Simulation summary

According to DFT (r2SCAN), ScVB4 in P6/mmm has a formation energy of -0.88 eV per atom.